Relaxed structures from a DFT study of interstitial O near the interface of Al2O3 on As-terminated In0.5Ga0.5As(001)

They can include metastable forms and reference structures, such as a clean host or a free molecule. Learned potentials proposed many of the starting structures, and made any amorphous part.

A periodic cell (Al58As56Ga24H4In24O82), relaxed in r2SCAN:
248
Lattice="11.849 0 0 0 11.7451 0 -0.5169 -0.4714 31.2563" pbc="T T T"
As 0.941 0.767 0.236
As 7.942 2.09 0.225
As 4.152 4.741 0.211
As 8.134 7.766 0.263
As 10.695 4.908 0.41
H 5.259 5.774 0.362
As 0.72 6.569 0.489
As 3.495 9.402 0.644
As 9.62 9.732 0.629
In -0.01 2.811 1.55
In 5.826 8.763 1.543
Ga 2.684 11.525 1.598
Ga 8.545 0.049 1.73
In 5.753 2.998 1.674
Ga 2.659 5.77 1.904
Ga 9.039 5.996 1.868
In 11.728 8.674 1.874
As 4.144 1.362 3.009
As 10.113 1.442 3.092
As 7.425 4.468 3.109
As 4.223 7.247 3.18
As 7.284 10.224 3.202
As 1.451 4.169 3.294
As 1.432 10.193 3.303
As 10.179 7.349 3.512
In 5.7 -0.018 4.631
Ga 8.733 2.889 4.566
In 11.627 -0.052 4.654
Ga 2.893 2.787 4.665
In 5.761 5.782 4.685
Ga 2.851 8.703 4.668
In 11.764 5.707 4.769
Ga 8.694 8.82 4.757
As 1.464 1.367 6.118
As 7.367 1.425 6.073
As 4.172 10.218 6.137
As 4.212 4.27 6.157
As 10.066 4.293 6.15
As 1.5 7.25 6.161
As 7.332 7.296 6.154
As 10.081 10.254 6.192
Ga 2.806 -0.083 7.604
Ga 8.718 -0.014 7.593
In 5.818 2.847 7.632
In -0.119 2.858 7.589
Ga 2.844 5.772 7.591
Ga 8.725 5.826 7.584
In 11.715 8.734 7.596
In 5.77 8.775 7.637
As 4.186 1.385 9.079
As 10.117 1.407 9.055
As 1.452 4.358 9.071
As 7.383 4.369 9.081
As 4.181 7.247 9.059
As 10.092 7.283 9.068
As 1.456 10.207 9.08
As 7.387 10.255 9.084
In -0.144 -0.059 10.534
Ga 2.832 2.891 10.508
Ga 8.791 2.91 10.492
In -0.173 5.811 10.545
Ga 2.816 8.701 10.509
Ga 8.755 8.783 10.547
In 5.795 -0.05 10.574
In 5.764 5.816 10.562
As 1.437 1.469 11.969
As 7.431 1.486 11.965
As 4.172 4.33 12.039
As 10.126 4.305 12.039
As 1.403 7.303 12.004
As 7.368 7.301 11.999
As 4.225 10.126 11.958
As 10.144 10.235 12.042
Ga 2.832 -0.087 13.254
Ga 8.809 0.065 13.432
Ga 2.734 5.804 13.434
Ga 8.713 5.796 13.415
In 5.885 2.935 13.491
In -0.102 2.892 13.574
In 5.816 8.738 13.559
In -0.122 8.776 13.57
As 4.273 1.26 14.693
As 4.06 7.245 14.893
As 10.04 7.208 14.905
As 7.489 10.347 14.852
As 1.506 10.408 14.877
As 10.134 1.468 15.073
As 1.451 4.401 15.083
As 7.343 4.501 15.059
Ga 3.051 2.779 16.128
Ga 2.924 8.946 16.268
Ga 8.873 8.903 16.309
In 5.739 -0.137 16.368
Ga 8.71 2.997 16.478
In -0.126 -0.049 16.562
In 11.567 5.849 16.563
In 5.588 5.933 16.575
As 5.026 3.48 17.439
As 0.833 8.071 17.495
As 6.678 8.11 17.542
H 8.574 0.316 17.724
As 1.902 1.255 17.777
As 7.45 1.343 17.778
As 10.746 9.6 17.932
As 4.736 9.683 17.858
As 9.97 4.519 18.247
H 1.172 7.836 18.952
O 4.145 3.131 19.065
Al 2.423 3.237 19.189
O 1.329 4.496 19.714
O 6.852 5.937 19.83
O 9.561 11.424 19.794
Al -0.283 3.643 19.899
Al 8.596 5.715 19.99
Al 6.893 7.862 19.961
O -0.077 1.841 20.062
Al 1.49 0.93 20.226
Al 7.472 1.727 20.241
O 6.883 9.636 20.233
O 4.572 0.468 20.264
O 8.764 7.491 20.412
Al 10.342 0.953 20.591
Al 4.501 2.148 20.57
O 9.144 2.291 20.559
O 3.871 5.195 20.649
Al 8.284 10.636 20.603
O 6.188 2.847 20.686
Al 5.588 10.893 20.661
O 2.543 2.296 20.837
Al 5.455 5.763 20.923
O 7.124 0.17 21.024
Al 2.227 5.709 20.992
O 5.475 7.546 21.137
O 1.045 11.395 21.243
O 2.622 7.474 21.385
O 0.405 6.307 21.527
O 11.096 3.814 21.619
O 8.729 4.944 21.6
Al 9.818 8.2 21.704
O -0.339 8.784 21.899
O 9.106 9.823 21.939
Al 9.303 3.305 22.047
Al 4.105 8.305 22.006
O 4.66 10.06 22
O 10.468 0.659 22.357
O 4.415 2.681 22.412
Al 6.155 3.323 22.442
O 6.261 5.131 22.44
Al 1.091 7.737 22.366
Al 0.589 10.269 22.436
O 1.953 4.657 22.47
Al 2.664 3.071 22.635
Al 0.187 4.951 22.6
O 7.772 2.527 22.662
Al 7.907 5.872 22.936
O 9.257 7.127 23.02
O 1.907 9.309 23.056
O 1.2 2.329 23.331
Al 9.702 10.791 23.293
Al 11.361 1.804 23.391
Al 4.748 10.956 23.583
O 10.053 2.952 23.703
O 4.09 7.697 23.716
O 5.854 0.712 23.766
O 11.385 10.659 23.882
O 8.422 -0.023 24.034
Al 7.437 1.449 24.018
O 3.493 0.495 24.107
O 1.244 7.176 24.075
O 6.085 3.121 24.307
O 11.421 5.118 24.29
O 7.074 7.03 24.267
Al 4.604 1.924 24.416
O 8.299 4.823 24.386
O 6.088 9.964 24.367
O 3.201 3.246 24.594
Al 2.561 8.49 24.562
O 9.017 9.4 24.577
Al 8.779 7.675 24.658
Al 5.371 7.152 24.784
Al 9.938 4.27 24.9
O 3.721 9.94 24.853
Al 7.659 10.408 24.976
O -0.092 1.388 25.083
Al 6.658 4.6 25.088
Al 1.512 2.375 25.194
O 5.098 5.446 25.259
Al 0.831 5.951 25.323
Al -0.156 -0.313 25.441
Al 2.987 -0.318 25.667
O 7.884 1.644 25.806
Al 3.596 4.564 25.779
O 2.502 5.873 25.949
O 9.551 6.907 25.979
Al 5.265 9.813 25.989
O 1.333 10.724 25.972
O 0.974 3.716 26.2
O 2.425 1.284 26.279
O 4.916 1.946 26.257
O 5.288 8.056 26.318
O 2.197 8.401 26.318
O 9.85 3.43 26.448
O 10.269 -0.024 26.494
Al 9.521 1.632 26.587
O 7.051 10.225 26.61
Al 6.535 2.308 26.746
O 6.806 4.071 26.742
O 0.3 6.631 26.893
O 4.38 11.093 26.875
Al 10.608 7.482 27.227
O 11.131 9.191 27.268
Al 1.119 9.518 27.35
O 3.486 3.823 27.442
Al 3.482 2.006 27.523
Al 2.138 6.945 27.465
Al 1.092 3.641 27.954
Al 10.581 10.758 27.997
Al 5.194 7.589 28.051
Al 9.677 3.68 28.284
Al 6.744 4.816 28.339
O 3.822 6.503 28.264
Al 7.641 9.997 28.272
O 9.362 1.903 28.363
O 6.877 1.996 28.414
O 6.578 6.551 28.432
O 8.36 8.45 28.395
O 0.414 11.086 28.398
O 1.816 2.106 28.595
Al 4.721 11.199 28.639
O 11.339 4.074 28.672
O 1.673 5.254 28.707
O 1.76 8.407 28.665
O 9.012 11.083 28.73
O 8.451 4.879 28.766
O 10.331 6.729 28.831
O 4.687 9.135 28.778
O 4.423 1.316 28.903
Al 3.603 4.862 28.963
O 6.511 11.162 29.026
Al 8.428 6.836 29.086
Al 7.984 0.791 29.193
O 5.405 4.068 29.203
O 2.938 11.011 29.162
Al 1.517 0.436 29.329
Al -0.102 5.695 29.356
Al 3.042 9.252 29.576
Al 5.652 2.327 29.684
H 9.526 9.446 30.454

A periodic cell (Al58As56Ga24H4In24O82), relaxed in r2SCAN:
248
Lattice="11.849 0 0 0 11.7451 0 -0.5169 -0.4714 31.2563" pbc="T T T"
As 0.915 0.731 0.219
As 4.137 4.718 0.221
As 7.95 2.08 0.253
As 8.115 7.746 0.259
As 10.642 4.844 0.412
H 5.244 5.741 0.425
As 0.663 6.51 0.513
As 3.466 9.359 0.637
As 9.598 9.707 0.64
In 5.791 8.727 1.545
In 11.799 2.757 1.552
Ga 2.642 11.474 1.595
Ga 8.52 0.012 1.738
In 5.719 2.943 1.677
Ga 2.618 5.721 1.908
Ga 8.997 5.946 1.861
In 11.684 8.621 1.887
As 4.099 1.309 2.995
As 10.08 1.393 3.1
As 7.38 4.423 3.104
As 4.182 7.2 3.173
As 7.248 10.181 3.196
As 1.411 4.114 3.287
As 1.392 10.141 3.297
As 10.128 7.294 3.511
Ga 8.683 2.837 4.558
In 5.647 11.67 4.618
Ga 2.843 2.724 4.654
In 5.71 5.725 4.676
Ga 2.805 8.646 4.66
In 11.583 11.629 4.652
In 11.712 5.645 4.757
Ga 8.642 8.762 4.75
As 1.417 1.302 6.107
As 7.312 1.369 6.052
As 4.161 4.206 6.134
As 10.014 4.234 6.137
As 1.449 7.188 6.14
As 7.278 7.237 6.141
As 4.122 10.16 6.122
As 10.03 10.19 6.178
Ga 8.658 -0.079 7.565
In 5.752 2.777 7.612
In 11.668 2.784 7.57
Ga 2.787 5.7 7.562
Ga 8.665 5.761 7.569
In 5.711 8.709 7.62
In 11.657 8.661 7.577
Ga 2.753 11.592 7.594
As 10.044 1.337 9.026
As 1.4 4.278 9.033
As 4.12 7.173 9.023
As 10.035 7.211 9.047
As 4.127 1.316 9.064
As 7.316 4.298 9.052
As 1.394 10.133 9.055
As 7.33 10.191 9.052
In 11.632 -0.134 10.496
Ga 2.754 2.807 10.49
Ga 8.708 2.83 10.464
In 5.691 5.738 10.529
In 11.62 5.716 10.503
Ga 2.749 8.613 10.473
Ga 8.69 8.717 10.512
In 5.749 -0.113 10.552
As 1.338 1.394 11.941
As 7.305 7.223 11.947
As 4.159 10.056 11.892
As 7.371 1.413 11.972
As 4.11 4.243 12.003
As 10.061 4.212 11.983
As 1.345 7.195 11.957
As 10.073 10.167 12.005
Ga 2.748 -0.18 13.188
Ga 8.659 5.709 13.341
Ga 8.766 -0.006 13.436
Ga 2.66 5.685 13.403
In 5.78 2.835 13.489
In -0.199 8.668 13.488
In 5.745 8.672 13.482
In 11.614 2.783 13.563
As 4.09 1.211 14.657
As 9.954 7.136 14.835
As 3.992 7.176 14.803
As 1.416 10.283 14.775
As 7.421 10.262 14.803
As 1.316 4.3 15.035
As 7.327 4.414 14.995
As 10.102 1.327 15.164
In 5.604 -0.231 16.228
Ga 2.702 2.57 16.208
Ga 2.864 8.878 16.182
Ga 8.815 8.824 16.252
In 5.612 5.942 16.424
Ga 8.674 2.926 16.487
In 11.492 5.797 16.473
In -0.02 -0.179 16.626
As 4.811 3.521 17.023
As 0.77 7.985 17.439
As 6.633 8.066 17.5
As 7.137 1.408 17.729
As 2.178 0.725 17.798
As 4.652 9.618 17.778
As 10.669 9.489 17.875
H 8.114 0.336 18.205
As 10.014 4.489 18.262
O 4.269 3.059 18.838
H 1.101 7.705 18.892
Al 5.379 1.844 19.43
O 1.51 4.602 19.741
O 9.655 -0.253 19.774
Al 3.043 3.703 19.847
O 6.891 5.924 19.817
O 0.024 1.941 19.946
Al -0.09 3.723 19.863
Al 6.937 7.86 19.904
O 4.775 0.362 19.999
Al 8.648 5.717 19.966
Al 1.606 1.069 20.177
O 6.97 9.64 20.172
O 8.795 7.495 20.401
Al 8.399 10.631 20.534
Al 10.518 0.989 20.552
O 9.29 2.326 20.591
O 3.883 5.141 20.568
O 6.245 2.786 20.691
Al 5.706 10.857 20.684
Al 7.668 1.766 20.904
Al 5.508 5.772 20.902
O 2.539 2.417 20.953
Al 2.194 5.834 21.041
O 7.233 0.103 21.134
O 5.485 7.547 21.1
O 1.042 -0.188 21.239
O 2.686 7.521 21.405
O 11.224 3.893 21.592
O 8.777 4.971 21.599
O 0.464 6.363 21.597
Al 9.872 8.224 21.682
O -0.283 8.847 21.872
O 9.174 9.85 21.909
Al 9.482 3.402 22.025
Al 4.167 8.356 22.023
O 4.729 10.106 22.011
O 10.521 0.719 22.345
O 6.283 5.126 22.404
Al 1.129 7.831 22.395
Al 0.636 10.368 22.4
Al 6.078 3.323 22.454
O 2.066 4.723 22.494
O 7.811 2.489 22.577
O 4.438 2.79 22.713
Al 2.704 3.07 22.688
Al 0.295 4.967 22.654
Al 7.947 5.893 22.931
O 9.292 7.164 23.005
O 1.956 9.392 23.035
Al 9.732 10.838 23.273
Al 11.399 1.823 23.432
O 1.197 2.439 23.407
Al 4.795 11.022 23.608
O 10.106 3.019 23.692
O 4.134 7.739 23.721
O 5.896 0.76 23.79
O 11.418 10.707 23.864
O 8.469 0.049 24.033
O 3.524 0.538 24.141
Al 7.458 1.526 24.086
O 1.283 7.276 24.097
O 7.101 7.044 24.25
O 6.287 3.121 24.348
O -0.356 5.166 24.321
Al 4.619 1.997 24.421
O 8.365 4.867 24.387
O 6.133 10.014 24.373
O 9.042 9.449 24.544
Al 8.81 7.721 24.64
Al 2.603 8.572 24.579
O 3.166 3.281 24.738
Al 5.401 7.166 24.796
Al 10.001 4.32 24.932
O 3.77 9.983 24.86
Al 7.704 10.473 24.978
O -0.082 1.408 25.12
Al 6.734 4.638 25.125
Al 1.531 2.423 25.275
O 5.141 5.45 25.259
Al 0.864 6.06 25.344
Al -0.133 -0.303 25.449
Al 3.024 -0.279 25.692
Al 3.623 4.603 25.839
O 7.933 1.649 25.864
O 1.368 10.732 25.948
O 2.518 5.907 25.976
O 9.591 6.962 25.963
Al 5.318 9.845 25.997
O 2.441 1.292 26.344
O 4.953 2.007 26.269
O 0.948 3.715 26.294
O 5.331 8.082 26.321
O 2.258 8.436 26.337
O 10.299 -0.01 26.514
O 9.875 3.465 26.47
Al 9.577 1.657 26.622
O 7.105 10.252 26.611
Al 6.575 2.345 26.777
O 6.853 4.109 26.776
O 0.322 6.703 26.911
O 4.429 11.121 26.885
Al 10.616 7.537 27.244
O 11.165 9.235 27.28
Al 1.157 9.55 27.355
O 3.517 3.866 27.498
Al 2.169 6.98 27.5
Al 3.515 2.048 27.552
Al 1.114 3.671 28.025
Al 10.63 10.796 28.024
Al 5.227 7.622 28.062
Al 9.709 3.71 28.322
O 3.857 6.535 28.282
Al 7.693 10.026 28.275
O 9.412 1.93 28.393
O 6.921 2.04 28.446
Al 6.778 4.85 28.372
O 6.611 6.586 28.433
O 8.412 8.473 28.383
O 0.474 11.123 28.385
Al 4.764 11.231 28.649
O 1.86 2.145 28.66
O 11.362 4.114 28.727
O 1.693 5.316 28.732
O 1.789 8.445 28.676
O 8.486 4.92 28.783
O 10.358 6.768 28.843
O 4.722 9.166 28.787
O 9.057 11.109 28.757
O 4.471 1.346 28.911
Al 3.637 4.901 29.007
O 6.555 11.187 29.024
Al 8.457 6.867 29.102
Al 8.019 0.815 29.218
O 5.445 4.108 29.244
O 2.987 11.045 29.189
Al 1.558 0.463 29.353
Al -0.074 5.747 29.37
Al 3.077 9.282 29.589
Al 5.686 2.362 29.712
H 9.513 9.428 30.469

A periodic cell (Al58As56Ga24H4In24O82), relaxed in r2SCAN:
248
Lattice="11.849 0 0 0 11.7451 0 -0.5169 -0.4714 31.2563" pbc="T T T"
As 7.934 2.09 0.201
As 4.161 4.762 0.228
As 0.93 0.763 0.26
As 8.141 7.796 0.275
As 10.707 4.945 0.437
H 5.266 5.8 0.35
As 0.732 6.603 0.494
As 9.632 9.762 0.626
As 3.495 9.414 0.668
In 0.006 2.836 1.556
In 5.835 8.792 1.554
Ga 2.692 11.544 1.616
Ga 8.554 0.074 1.733
In 5.769 3.021 1.674
Ga 2.67 5.807 1.911
Ga 9.053 6.03 1.891
In 11.744 8.708 1.875
As 4.161 1.392 3.021
As 10.122 1.471 3.095
As 7.44 4.492 3.115
As 4.238 7.277 3.192
As 7.298 10.252 3.212
As 1.467 4.204 3.301
As 1.445 10.216 3.321
As 10.198 7.391 3.526
In 5.724 0.018 4.644
Ga 8.751 2.919 4.576
In 11.642 -0.019 4.658
Ga 2.914 2.829 4.673
In 5.781 5.813 4.687
Ga 2.871 8.733 4.682
In -0.067 5.744 4.78
Ga 8.713 8.857 4.773
As 1.478 1.41 6.115
As 7.393 1.46 6.093
As 4.192 10.255 6.148
As 4.239 4.31 6.171
As 10.084 4.325 6.16
As 1.522 7.282 6.178
As 7.349 7.325 6.161
As 10.103 10.292 6.208
Ga 2.836 -0.02 7.598
Ga 8.751 0.024 7.618
In -0.109 2.882 7.601
In 5.857 2.9 7.647
Ga 2.87 5.809 7.609
Ga 8.739 5.857 7.594
In -0.104 8.778 7.609
In 5.791 8.807 7.643
As 4.215 1.446 9.083
As 10.141 1.444 9.103
As 1.481 4.37 9.072
As 7.43 4.396 9.125
As 4.211 7.285 9.078
As 10.112 7.316 9.061
As 1.478 10.29 9.07
As 7.403 10.294 9.086
Ga 2.861 2.929 10.537
In -0.174 5.802 10.512
Ga 2.856 8.806 10.475
Ga 8.779 8.822 10.534
In -0.093 0 10.586
In 5.85 0.037 10.57
Ga 8.822 2.932 10.574
In 5.781 5.831 10.583
As 1.379 7.395 11.861
As 4.262 10.237 11.938
As 1.521 1.496 12.047
As 7.417 7.316 11.979
As 10.141 10.295 12.035
As 7.426 1.538 12.064
As 10.224 4.298 12.113
As 4.191 4.354 12.083
Ga 2.764 6.004 13.27
Ga 2.892 -0.068 13.378
Ga 8.736 5.785 13.404
Ga 8.876 0.131 13.501
In -0.157 8.76 13.491
In 5.925 8.882 13.457
In 5.788 2.889 13.64
In 0.032 2.89 13.712
As 4.082 7.459 14.677
As 1.439 10.354 14.799
As 10 7.244 14.865
As 7.584 10.356 14.888
As 4.269 1.219 14.972
As 7.413 4.429 15.047
As 1.413 4.828 15.027
As 10.231 1.483 15.218
In 5.572 5.955 16.145
Ga 2.902 9.004 16.232
Ga 8.83 8.816 16.346
In 5.847 -0.232 16.424
In -0.061 -0.198 16.648
Ga 8.75 2.992 16.598
As 3.25 4.375 16.551
In 11.457 5.975 16.595
Ga 3.206 1.974 17.12
As 6.598 7.99 17.49
As 0.84 8.08 17.521
As 4.687 9.628 17.847
H 8.45 0.463 17.873
As 7.319 1.466 17.898
As 10.681 9.502 17.957
As 2.123 0.093 18.084
As 10.065 4.492 18.28
O 3.943 2.743 18.893
Al 3.075 4.249 18.942
H 1.188 7.829 18.974
O 1.478 4.49 19.729
O 9.585 11.405 19.718
O 6.887 5.858 19.761
O -0.028 1.817 19.922
Al -0.098 3.61 19.892
Al 6.906 7.802 19.9
Al 8.633 5.661 19.967
O 3.874 5.218 20.244
O 6.912 9.577 20.177
O 4.605 0.334 20.267
Al 1.502 0.879 20.288
Al 7.407 1.753 20.429
O 8.757 7.435 20.385
Al 10.371 0.949 20.499
Al 4.325 1.996 20.485
O 9.139 2.269 20.501
Al 8.315 10.607 20.523
O 6 2.825 20.675
Al 5.634 10.806 20.689
Al 5.488 5.692 20.808
O 7.149 0.1 21.041
Al 2.198 5.688 21.017
O 2.553 2.069 21.101
O 5.461 7.462 21.082
O 0.866 -0.294 21.376
O 2.634 7.401 21.392
O 11.15 3.709 21.593
O 8.732 4.885 21.578
O 0.474 6.104 21.679
Al 9.778 8.152 21.697
O -0.35 8.644 21.859
O 9.118 9.8 21.879
Al 9.336 3.254 21.998
Al 4.114 8.244 22.005
O 4.683 9.981 22.012
O 10.394 0.67 22.3
Al 6.086 3.283 22.432
O 6.215 5.088 22.367
Al 1.07 7.633 22.394
Al 0.525 10.167 22.422
O 7.712 2.435 22.513
O 2.259 4.663 22.458
O 4.43 2.626 22.566
Al 2.686 2.98 22.668
Al 0.405 4.625 22.716
Al 7.89 5.79 22.905
O 9.14 7.109 23.002
O 1.887 9.257 23.018
Al 9.653 10.822 23.211
Al 11.356 1.797 23.292
O 0.99 2.793 23.34
Al 4.718 10.924 23.581
O 10.01 2.885 23.698
O 4.059 7.656 23.719
O 5.839 0.663 23.807
O 11.284 10.523 23.838
O 8.39 -0.036 24.019
Al 7.412 1.456 24.003
O 3.448 0.475 24.109
O 1.206 7.212 24.127
O 6.171 3.092 24.319
O 8.315 4.758 24.344
O -0.393 5.056 24.326
O 7.006 6.849 24.35
Al 4.592 1.897 24.403
O 6.049 9.908 24.353
O 8.926 9.341 24.549
Al 2.53 8.491 24.567
O 3.126 3.156 24.656
Al 8.707 7.622 24.665
O 0.145 1.175 24.809
Al 5.294 7.078 24.813
O 3.693 9.915 24.846
Al 9.949 4.224 24.886
Al 7.614 10.386 24.942
Al 6.659 4.642 25.08
Al 1.492 2.329 25.244
O 5.013 5.367 25.254
Al 0.743 6.026 25.346
Al -0.158 11.32 25.353
Al 2.961 -0.351 25.678
O 7.862 1.614 25.805
Al 3.524 4.503 25.802
O 1.317 10.63 25.942
O 2.386 5.775 25.979
O 9.538 6.882 25.969
Al 5.244 9.77 25.98
O 4.89 1.941 26.248
O 2.398 1.211 26.342
O 0.865 3.532 26.314
O 5.253 8.012 26.327
O 2.216 8.342 26.339
O 9.823 3.403 26.45
O 10.353 0.063 26.455
Al 9.46 1.627 26.615
O 7.024 10.193 26.586
Al 6.511 2.324 26.711
O 6.8 4.09 26.735
O 0.242 6.657 26.939
O 4.366 11.045 26.876
O 11.103 9.209 27.239
Al 10.528 7.507 27.256
Al 1.108 9.469 27.351
Al 3.466 1.967 27.544
O 3.453 3.781 27.468
Al 2.102 6.893 27.492
Al 1.05 3.573 28.033
Al 10.604 10.797 27.956
Al 5.158 7.56 28.064
Al 7.652 9.965 28.228
Al 9.652 3.669 28.291
Al 6.724 4.809 28.343
O 3.795 6.46 28.261
O 8.39 8.416 28.343
O 9.337 1.893 28.384
O 6.858 1.972 28.376
O 0.431 11.057 28.404
O 6.555 6.545 28.461
O 9.009 11.081 28.649
Al 4.719 11.158 28.639
O 1.825 2.072 28.674
O 11.299 4.053 28.728
O 1.64 5.222 28.728
O 1.738 8.378 28.684
O 8.428 4.867 28.781
O 4.668 9.101 28.795
O 4.428 1.273 28.905
O 10.3 6.721 28.857
Al 3.578 4.825 28.976
O 6.52 11.118 29.013
Al 8.409 6.824 29.107
Al 7.955 0.762 29.169
O 5.392 4.04 29.2
O 2.941 10.982 29.184
Al 1.522 0.399 29.357
Al -0.131 5.69 29.366
Al 3.023 9.227 29.592
Al 5.653 2.3 29.662
H 9.53 9.478 30.447

A periodic cell (Al58As56Ga24H4In24O82), relaxed in r2SCAN:
248
Lattice="11.849 0 0 0 11.7451 0 -0.5169 -0.4714 31.2563" pbc="T T T"
As 7.946 2.104 0.168
As 0.915 0.762 0.279
As 4.184 4.803 0.254
H 5.288 5.846 0.336
As 8.147 7.831 0.282
As 10.773 5.04 0.467
As 0.8 6.698 0.529
As 9.646 9.798 0.618
As 3.5 9.446 0.684
In 0.036 2.88 1.537
In 5.849 8.836 1.553
Ga 2.707 11.585 1.622
Ga 8.571 0.116 1.72
In 5.801 3.058 1.663
Ga 2.707 5.866 1.937
Ga 9.074 6.093 1.9
In 11.76 8.78 1.893
As 4.181 1.442 3.015
As 10.137 1.526 3.077
As 7.468 4.535 3.105
As 4.268 7.333 3.208
As 7.314 10.303 3.205
As 1.488 4.249 3.296
As 1.469 10.272 3.34
As 10.217 7.45 3.534
In 11.654 0.047 4.649
In 5.74 0.068 4.638
Ga 8.773 2.966 4.569
Ga 2.935 2.881 4.666
In 5.811 5.858 4.682
Ga 2.892 8.784 4.692
In -0.047 5.791 4.772
Ga 8.727 8.916 4.77
As 1.489 1.473 6.105
As 7.409 1.514 6.086
As 4.211 10.312 6.149
As 4.256 4.368 6.162
As 10.1 4.379 6.153
As 1.537 7.333 6.176
As 7.366 7.381 6.154
As 10.117 10.354 6.199
Ga 2.841 0.04 7.58
Ga 8.766 0.082 7.611
In -0.091 2.944 7.598
In 5.874 2.961 7.635
Ga 2.887 5.864 7.604
Ga 8.756 5.915 7.581
In -0.089 8.838 7.595
In 5.809 8.86 7.637
As 10.127 7.377 9.042
As 4.209 1.518 9.053
As 10.16 1.502 9.095
As 1.492 4.437 9.072
As 7.445 4.459 9.112
As 4.223 7.345 9.074
As 7.421 10.349 9.079
As 1.487 10.355 9.056
In 5.838 0.102 10.518
Ga 2.867 2.988 10.529
In -0.164 5.877 10.506
Ga 2.866 8.875 10.458
Ga 8.804 8.877 10.522
In -0.081 0.057 10.584
Ga 8.841 2.997 10.553
In 5.796 5.892 10.576
As 1.376 7.489 11.852
As 4.266 10.318 11.913
As 7.413 1.598 11.999
As 7.434 7.381 11.965
As 10.158 10.347 12.033
As 1.524 1.565 12.051
As 4.191 4.419 12.069
As 10.239 4.364 12.098
Ga 2.761 6.083 13.237
Ga 2.896 0 13.367
Ga 8.843 0.193 13.432
Ga 8.755 5.851 13.389
In 5.951 8.98 13.416
In -0.126 8.847 13.529
In 5.825 2.97 13.593
In 0.028 2.956 13.721
As 4.118 7.546 14.599
As 4.399 1.206 14.92
As 10.03 7.289 14.866
As 1.496 10.437 14.86
As 7.603 10.418 14.876
As 7.421 4.498 15.021
As 1.427 4.919 15.006
As 10.149 1.522 15.116
In 5.563 6.014 16.087
Ga 2.949 8.994 16.211
Ga 8.857 8.872 16.321
In 5.922 -0.2 16.498
As 3.288 4.568 16.531
In -0.18 -0.149 16.551
Ga 8.721 3.017 16.568
In 11.449 5.983 16.612
Ga 3.279 2.156 16.842
As 6.63 7.993 17.469
As 0.862 8.102 17.5
As 4.75 9.597 17.834
As 1.311 1.465 17.904
As 10.718 9.552 17.947
H 8.482 0.552 17.955
As 7.326 1.53 17.962
As 10.052 4.451 18.25
O 4.017 2.751 18.694
Al 3.038 4.198 18.903
H 1.215 7.887 18.957
O 1.476 4.466 19.738
O 6.846 5.836 19.735
O 9.521 11.333 19.747
Al -0.084 3.526 19.835
Al 8.601 5.63 19.92
Al 6.882 7.759 19.896
O 4.554 0.202 20.02
Al 4.336 1.876 20.187
O 3.863 5.169 20.204
O 6.872 9.525 20.181
Al 1.496 0.891 20.29
O -0.088 1.772 20.302
O 8.744 7.399 20.355
O 9.112 2.191 20.539
Al 10.297 0.852 20.575
Al 7.367 1.725 20.586
Al 8.252 10.553 20.571
Al 5.572 10.741 20.643
O 5.866 2.704 20.735
Al 5.455 5.658 20.801
O 2.699 2.022 21.014
Al 2.206 5.662 21.008
O 7.062 0.04 21.063
O 5.448 7.428 21.096
O 1.015 11.318 21.282
O 2.642 7.38 21.379
O 11.054 3.864 21.483
O 8.643 4.849 21.523
O 0.5 6.094 21.675
Al 9.759 8.1 21.685
Al 9.353 3.276 21.948
O 11.481 8.611 21.854
O 9.074 9.729 21.9
Al 4.099 8.221 22.019
O 4.645 9.976 22.011
O 10.41 0.494 22.337
O 2.281 4.638 22.449
O 6.172 5.034 22.359
Al 1.074 7.607 22.389
Al 0.535 10.132 22.396
O 7.65 2.385 22.47
Al 6.001 3.235 22.487
Al 2.669 2.939 22.607
Al 0.397 4.571 22.648
O 4.384 2.651 22.803
Al 7.86 5.723 22.879
O 9.069 7.072 22.988
O 1.889 9.22 23.019
O 0.936 2.74 23.085
Al 11.379 1.701 23.231
Al 9.641 10.705 23.262
O 10.028 2.804 23.62
Al 4.701 10.89 23.607
O 4.042 7.613 23.728
O 5.813 0.63 23.857
O 11.302 10.438 23.853
O 8.369 -0.086 24.006
Al 7.395 1.424 24.01
O 1.19 7.194 24.128
O 3.424 0.419 24.173
O 8.355 4.701 24.295
O -0.372 4.981 24.305
O 6.033 9.848 24.346
O 6.253 3.055 24.387
O 6.966 6.706 24.416
Al 4.536 1.859 24.459
O 8.899 9.29 24.545
Al 2.508 8.457 24.58
O 0.249 1.116 24.732
Al 8.674 7.561 24.67
O 2.988 3.091 24.755
Al 9.972 4.137 24.834
Al 5.236 6.995 24.84
O 3.689 9.858 24.87
Al 7.588 10.351 24.936
Al 6.685 4.666 25.08
O 4.966 5.284 25.268
Al 0.712 6.009 25.325
Al -0.121 11.282 25.331
Al 1.502 2.231 25.384
Al 2.972 11.325 25.731
O 7.864 1.551 25.811
Al 3.477 4.443 25.836
O 2.324 5.701 26.002
O 9.503 6.858 25.984
Al 5.243 9.704 25.984
O 1.322 10.572 25.959
O 4.86 1.955 26.282
O 5.236 7.949 26.341
O 10.399 0.06 26.425
O 0.765 3.393 26.402
O 9.804 3.363 26.417
O 2.207 8.283 26.355
O 2.398 1.111 26.458
Al 9.456 1.589 26.61
O 7.017 10.125 26.58
Al 6.511 2.338 26.659
O 6.828 4.104 26.737
O 0.206 6.636 26.914
O 4.393 10.991 26.89
O 11.088 9.18 27.239
Al 10.503 7.478 27.268
Al 1.091 9.414 27.36
O 3.399 3.747 27.518
Al 2.05 6.834 27.51
Al 3.456 1.938 27.614
Al 10.607 10.777 27.931
Al 1.014 3.532 28.101
Al 5.129 7.516 28.083
Al 7.654 9.926 28.22
O 6.847 1.946 28.33
Al 9.63 3.646 28.258
O 3.762 6.419 28.272
O 8.399 8.382 28.345
O 9.329 1.868 28.372
Al 6.715 4.788 28.355
O 0.419 11.025 28.419
O 6.537 6.522 28.498
O 9.003 11.064 28.597
O 1.715 8.339 28.701
Al 4.721 11.112 28.653
O 1.823 2.049 28.75
O 11.256 4.011 28.771
O 8.42 4.839 28.799
O 1.588 5.197 28.766
O 4.652 9.06 28.814
O 4.434 1.226 28.942
O 10.289 6.693 28.876
Al 3.55 4.798 29.007
O 6.526 11.079 29.012
Al 7.943 0.74 29.13
Al 8.402 6.799 29.125
O 5.381 4.004 29.197
O 2.931 10.948 29.178
Al 1.51 0.36 29.372
Al -0.194 5.636 29.454
Al 5.674 2.27 29.642
Al 3.002 9.196 29.598
H 9.546 9.507 30.44
